Calculations on Zr3SnC4 (P-43m) with HSE06 (remark: doubtful: it includes the strain energy of another functional's geometry) yield a ΔH_mix relative to ZrC (F-43m) and SnC (F-43m) of 68.3 meV/atom.